{"compound": "short-circuited VN(111)/wz-Al₀.₆₇Sc₀.₃₃N(0001)/VN(111) heterostructure with each electrode terminated by its V plane", "system": "8 cation planes thick, ordered alloy with zigzag chains of the rarer cation, rock-salt VN strained to fit the film, abrupt single-domain model", "method": "spin-polarized r²SCAN+rVV10 on geometries relaxed without spin", "remark": "the same calculation in HSE06 missed its lab check; an electrode reconstructed", "electron barrier height for polarization directed away from the interface [eV]": 0.74, "electron Schottky barrier height with polarization pointing toward the interface [eV]": 1.61, "E_F − E_V at the interface that the polarisation points away from [eV]": 2.59, "hole barrier height for polarization directed toward the interface [eV]": 1.71}
{"compound": "tetragonal PbZr₀.₅Ti₀.₅O₃(001) thin film (space group P4mm) with aluminum (001) top and bottom electrodes shorted together", "system": "17 cation planes thick, ending in PbO, ordered alloy, fcc Al strained to fit the film, abrupt single-domain model", "method": "PBEsol on r²SCAN+rVV10 geometries", "remark": "the same calculation in HSE06 missed its lab check; an electrode reconstructed", "electron barrier height for polarization directed away from the interface [eV]": 0.94, "electron Schottky barrier height with polarization pointing toward the interface [eV]": 0.31, "E_F − E_V at the interface that the polarisation points away from [eV]": 1.46, "hole barrier height for polarization directed toward the interface [eV]": 2.09}
{"compound": "short-circuited CoAl(110)/wurtzite AlN(0001)/CoAl(110) capacitor", "system": "8 cation planes thick, CsCl-type CoAl strained to fit the film, abrupt single-domain model", "method": "PBEsol with a finer k-mesh on r²SCAN+rVV10 geometries", "remark": "the same calculation in HSE06 missed its lab check", "electron barrier height for polarization directed away from the interface [eV]": 2.07, "electron Schottky barrier height with polarization pointing toward the interface [eV]": 2.56, "E_F − E_V at the interface that the polarisation points away from [eV]": 2.16, "hole barrier height for polarization directed toward the interface [eV]": 1.68}
{"compound": "tetragonal PbTiO₃(001) thin film (space group P4mm) with platinum (001) top and bottom electrodes shorted together", "system": "17 cation planes thick, ending in PbO, at -3% biaxial strain, fcc Pt strained to fit the film, abrupt single-domain model", "method": "RPBE on r²SCAN+rVV10 geometries", "remark": "the same calculation in HSE06 missed its lab check", "electron barrier height for polarization directed away from the interface [eV]": 1.51, "electron Schottky barrier height with polarization pointing toward the interface [eV]": 0.75, "E_F − E_V at the interface that the polarisation points away from [eV]": 0.31, "hole barrier height for polarization directed toward the interface [eV]": 1.07}
{"compound": "wurtzite Al₀.₆₇Sc₀.₃₃N(0001) film sandwiched between two Al(111) electrodes under short-circuit boundary conditions", "system": "8 cation planes thick, ordered alloy with zigzag chains of the rarer cation, fcc Al strained to fit the film, abrupt single-domain model, with 1/3 N added for each outermost cation at its top interface, polarized toward the top interface", "method": "LDA on r²SCAN+rVV10 geometries", "remark": "the same calculation in HSE06 missed its lab check; an electrode reconstructed", "electron barrier height for polarization directed away from the interface [eV]": 0.59, "electron Schottky barrier height with polarization pointing toward the interface [eV]": 0.57, "E_F − E_V at the interface that the polarisation points away from [eV]": 2.18, "hole barrier height for polarization directed toward the interface [eV]": 2.20}
{"compound": "polar Pca2_1 ZrO₂(001) slab between the (110) faces of two tungsten electrodes shorted together", "system": "8 cation planes thick, bcc W strained to fit the film, abrupt single-domain model, polarization counted from cubic fluorite", "method": "LDA on r²SCAN+rVV10 geometries", "remark": "the same calculation in HSE06 missed its lab check", "electron barrier height for polarization directed away from the interface [eV]": 1.35, "electron Schottky barrier height with polarization pointing toward the interface [eV]": 1.45, "E_F − E_V at the interface that the polarisation points away from [eV]": 2.46, "hole barrier height for polarization directed toward the interface [eV]": 2.36}
{"compound": "short-circuited Pt(111)/HfO₂(111)/Pt(111) capacitor with the film in the ferroelectric Pca2_1 phase", "system": "6 cation planes thick, fcc Pt strained to fit the film, abrupt single-domain model, polarization counted from cubic fluorite", "method": "RPBE on r²SCAN+rVV10 geometries", "remark": "the same calculation in HSE06 missed its lab check; an electrode reconstructed", "electron barrier height for polarization directed away from the interface [eV]": 2.49, "electron Schottky barrier height with polarization pointing toward the interface [eV]": 2.60, "E_F − E_V at the interface that the polarisation points away from [eV]": 2.06, "hole barrier height for polarization directed toward the interface [eV]": 1.96}
{"compound": "a shorted capacitor of polar (Pca21) Hf0.5Zr0.5O2 (001) between Cu(001) electrodes", "system": "8 cation planes thick, ordered alloy, fcc Cu strained to fit the film, abrupt single-domain model, polarization counted from cubic fluorite", "method": "RPBE on r²SCAN+rVV10 geometries", "remark": "the same calculation in HSE06 missed its lab check", "electron barrier height for polarization directed away from the interface [eV]": 1.69, "electron Schottky barrier height with polarization pointing toward the interface [eV]": 1.74, "E_F − E_V at the interface that the polarisation points away from [eV]": 2.46, "hole barrier height for polarization directed toward the interface [eV]": 2.40}
{"compound": "shorted metal-ferroelectric-metal structure of Pca2_1 ZrO₂(001) with Ti-terminated TiN(111) as top and bottom electrodes", "system": "6 cation planes thick, rock-salt TiN strained to fit the film, abrupt single-domain model, polarization counted from cubic fluorite", "method": "TASK on r²SCAN+rVV10 geometries", "remark": "the same calculation in HSE06 missed its lab check; the film is so thin that its interfaces distort its middle", "electron barrier height for polarization directed away from the interface [eV]": 0.77, "electron Schottky barrier height with polarization pointing toward the interface [eV]": 0.38, "E_F − E_V at the interface that the polarisation points away from [eV]": 4.28, "hole barrier height for polarization directed toward the interface [eV]": 4.68}
{"compound": "polar Pca2_1 ZrO₂(001) slab between the (0001) faces of two zirconium electrodes shorted together", "system": "8 cation planes thick, hcp Zr strained to fit the film, abrupt single-domain model, polarization counted from cubic fluorite", "method": "HSE06 band edges on the r²SCAN+rVV10 line-up", "remark": "this method missed its lab check; the electrode is strained by up to 6.2%; an electrode reconstructed", "electron barrier height for polarization directed away from the interface [eV]": 0.98, "electron Schottky barrier height with polarization pointing toward the interface [eV]": 1.16, "E_F − E_V at the interface that the polarisation points away from [eV]": 4.52, "hole barrier height for polarization directed toward the interface [eV]": 4.35}
{"compound": "wurtzite AlN(0001) film sandwiched between two Pt(001) electrodes under short-circuit boundary conditions", "system": "8 cation planes thick, fcc Pt strained to fit the film, abrupt single-domain model", "method": "TASK on r²SCAN+rVV10 geometries", "remark": "the same calculation in HSE06 missed its lab check", "electron barrier height for polarization directed away from the interface [eV]": 4.35, "electron Schottky barrier height with polarization pointing toward the interface [eV]": 4.55, "E_F − E_V at the interface that the polarisation points away from [eV]": 1.66, "hole barrier height for polarization directed toward the interface [eV]": 1.46}
{"compound": "t-BaTiO₃(001) (space group P4mm) between Co-terminated CoAl(001) electrodes in short circuit", "system": "17 cation planes thick, ending in TiO2, CsCl-type CoAl strained to fit the film, abrupt single-domain model", "method": "LDA on r²SCAN+rVV10 geometries", "remark": "the same calculation in HSE06 missed its lab check; carriers spilled into the film in r2SCAN+rVV10, so barriers and fields reflect a pinned band edge, not the interface", "electron barrier height for polarization directed away from the interface [eV]": 0.41, "electron Schottky barrier height with polarization pointing toward the interface [eV]": -0.17, "E_F − E_V at the interface that the polarisation points away from [eV]": 1.35, "hole barrier height for polarization directed toward the interface [eV]": 1.93}
{"compound": "wurtzite Al₀.₆₇Sc₀.₃₃N(0001) film sandwiched between two Rh(110) electrodes under short-circuit boundary conditions", "system": "8 cation planes thick, ordered alloy with zigzag chains of the rarer cation, fcc Rh strained to fit the film, abrupt single-domain model", "method": "PBEsol with a finer k-mesh on r²SCAN+rVV10 geometries", "remark": "the same calculation in HSE06 missed its lab check; the electrode is strained by up to 5.0%", "electron barrier height for polarization directed away from the interface [eV]": 1.60, "electron Schottky barrier height with polarization pointing toward the interface [eV]": 0.77, "E_F − E_V at the interface that the polarisation points away from [eV]": 0.96, "hole barrier height for polarization directed toward the interface [eV]": 1.79}
{"compound": "tetragonal (P4mm) PbZr₀.₅Ti₀.₅O₃(001) sandwiched between RuO₂-terminated SrRuO₃(001) electrodes under short-circuit conditions", "system": "17 cation planes thick, ending in PbO, ordered alloy, cubic perovskite SrRuO3 strained to fit the film, abrupt single-domain model", "method": "TASK on r²SCAN+rVV10 geometries", "remark": "the same calculation in HSE06 missed its lab check; sensitive to spin", "electron barrier height for polarization directed away from the interface [eV]": 2.30, "electron Schottky barrier height with polarization pointing toward the interface [eV]": 0.95, "E_F − E_V at the interface that the polarisation points away from [eV]": 1.13, "hole barrier height for polarization directed toward the interface [eV]": 2.48}
{"compound": "short-circuited TiN(111)/wz-Al₀.₆₇Sc₀.₃₃N(0001)/TiN(111) heterostructure with each electrode terminated by its Ti plane", "system": "8 cation planes thick, ordered alloy with zigzag chains of the rarer cation, rock-salt TiN strained to fit the film, abrupt single-domain model, with 1/3 N removed for each outermost cation at its top interface, polarized away from the top interface", "method": "LDA on r²SCAN+rVV10 geometries", "remark": "the same calculation in HSE06 missed its lab check; the electrode is strained by up to 5.6%; a band edge may be pinned at the Fermi level", "electron barrier height for polarization directed away from the interface [eV]": 0.23, "electron Schottky barrier height with polarization pointing toward the interface [eV]": 1.48, "E_F − E_V at the interface that the polarisation points away from [eV]": 2.62, "hole barrier height for polarization directed toward the interface [eV]": 1.37}
{"compound": "polar Pca2_1 Hf₀.₅Zr₀.₅O₂(001) slab between the (110) faces of two molybdenum electrodes shorted together", "system": "8 cation planes thick, ordered alloy, bcc Mo strained to fit the film, abrupt single-domain model, polarization counted from cubic fluorite, with 1/2 O added for each outermost cation at its top interface, polarized toward the top interface", "method": "HSE06 band edges on the r²SCAN+rVV10 line-up", "remark": "this method missed its lab check", "electron barrier height for polarization directed away from the interface [eV]": 2.02, "electron Schottky barrier height with polarization pointing toward the interface [eV]": 1.92, "E_F − E_V at the interface that the polarisation points away from [eV]": 3.75, "hole barrier height for polarization directed toward the interface [eV]": 3.85}
{"compound": "polar Pca2_1 Hf₀.₅Zr₀.₅O₂(111) slab between the (0001) faces of two ruthenium electrodes shorted together", "system": "6 cation planes thick, ordered alloy, hcp Ru strained to fit the film, abrupt single-domain model, polarization counted from cubic fluorite, with Ta in place of all the outermost cations and 1/2 O added for each outermost cation at its top interface, polarized away from the top interface", "method": "HSE06 band edges on the r²SCAN+rVV10 line-up", "remark": "this method missed its lab check", "electron barrier height for polarization directed away from the interface [eV]": 1.62, "electron Schottky barrier height with polarization pointing toward the interface [eV]": 2.49, "E_F − E_V at the interface that the polarisation points away from [eV]": 4.14, "hole barrier height for polarization directed toward the interface [eV]": 3.27}
{"compound": "polar Pca2_1 HfO₂(001) slab between the (110) faces of two molybdenum electrodes shorted together", "system": "6 cation planes thick, bcc Mo strained to fit the film, abrupt single-domain model, polarization counted from cubic fluorite", "method": "HSE06 band edges on the r²SCAN+rVV10 line-up", "remark": "this method missed its lab check; the film is so thin that its interfaces distort its middle", "electron barrier height for polarization directed away from the interface [eV]": 2.41, "electron Schottky barrier height with polarization pointing toward the interface [eV]": 2.61, "E_F − E_V at the interface that the polarisation points away from [eV]": 3.78, "hole barrier height for polarization directed toward the interface [eV]": 3.58}
{"compound": "wurtzite ZnO(0001) film sandwiched between two Pd(111) electrodes under short-circuit boundary conditions", "system": "8 cation planes thick, fcc Pd strained to fit the film, abrupt single-domain model", "method": "LDA on r²SCAN+rVV10 geometries", "remark": "the same calculation in HSE06 missed its lab check; sensitive to spin; a band edge is near the Fermi level in r2SCAN+rVV10, so carriers may spill into the film", "electron barrier height for polarization directed away from the interface [eV]": -0.14, "electron Schottky barrier height with polarization pointing toward the interface [eV]": 0.02, "E_F − E_V at the interface that the polarisation points away from [eV]": 0.89, "hole barrier height for polarization directed toward the interface [eV]": 0.73}
{"compound": "wurtzite Al₀.₆₇Sc₀.₃₃N(0001) film sandwiched between two Pt(111) electrodes under short-circuit boundary conditions", "system": "8 cation planes thick, ordered alloy with zigzag chains of the rarer cation, fcc Pt strained to fit the film, abrupt single-domain model, with 1/3 N removed and 1/3 O added for each outermost cation at its top interface, polarized away from the top interface", "method": "spin-polarized r²SCAN+rVV10 on geometries relaxed without spin", "remark": "the same calculation in HSE06 missed its lab check", "electron barrier height for polarization directed away from the interface [eV]": 2.00, "electron Schottky barrier height with polarization pointing toward the interface [eV]": 2.21, "E_F − E_V at the interface that the polarisation points away from [eV]": 1.35, "hole barrier height for polarization directed toward the interface [eV]": 1.14}
{"compound": "tetragonal (P4mm) KNbO₃(001) sandwiched between SrO-terminated SrIrO₃(001) electrodes under short-circuit conditions", "system": "17 cation planes thick, ending in NbO2, cubic perovskite SrIrO3 strained to fit the film, abrupt single-domain model", "method": "RPBE on r²SCAN+rVV10 geometries", "remark": "the same calculation in HSE06 missed its lab check; sensitive to the k-mesh; carriers spilled into the film in r2SCAN+rVV10, so barriers and fields reflect a pinned band edge, not the interface", "electron barrier height for polarization directed away from the interface [eV]": -0.01, "electron Schottky barrier height with polarization pointing toward the interface [eV]": -0.49, "E_F − E_V at the interface that the polarisation points away from [eV]": 1.64, "hole barrier height for polarization directed toward the interface [eV]": 2.13}
{"compound": "tetragonal BaTiO₃(001) thin film (space group P4mm) with platinum (001) top and bottom electrodes shorted together", "system": "17 cation planes thick, ending in BaO, fcc Pt strained to fit the film, abrupt single-domain model", "method": "r²SCAN+rVV10", "remark": "the same calculation in HSE06 missed its lab check", "electron barrier height for polarization directed away from the interface [eV]": 0.60, "electron Schottky barrier height with polarization pointing toward the interface [eV]": 1.06, "E_F − E_V at the interface that the polarisation points away from [eV]": 1.63, "hole barrier height for polarization directed toward the interface [eV]": 1.18}
{"compound": "short-circuited NbN(111)/wz-Ga₀.₆₇Sc₀.₃₃N(0001)/NbN(111) heterostructure with each electrode terminated by its Nb plane", "system": "8 cation planes thick, ordered alloy with zigzag chains of the rarer cation, rock-salt NbN strained to fit the film, abrupt single-domain model", "method": "PBEsol on r²SCAN+rVV10 geometries", "remark": "the same calculation in HSE06 missed its lab check; the electrode is strained by up to 6.2%", "electron barrier height for polarization directed away from the interface [eV]": 1.00, "electron Schottky barrier height with polarization pointing toward the interface [eV]": 0.83, "E_F − E_V at the interface that the polarisation points away from [eV]": 2.05, "hole barrier height for polarization directed toward the interface [eV]": 2.23}
{"compound": "a shorted capacitor of polar (Pca21) Hf0.5Zr0.5O2 (001) between W-ended WN(0001) electrodes", "system": "8 cation planes thick, ordered alloy, NiAs-type WN strained to fit the film, abrupt single-domain model, polarization counted from cubic fluorite", "method": "PBEsol on r²SCAN+rVV10 geometries", "remark": "the same calculation in HSE06 missed its lab check; the electrode is strained by up to 7.2%", "electron barrier height for polarization directed away from the interface [eV]": 1.86, "electron Schottky barrier height with polarization pointing toward the interface [eV]": 1.80, "E_F − E_V at the interface that the polarisation points away from [eV]": 2.19, "hole barrier height for polarization directed toward the interface [eV]": 2.25}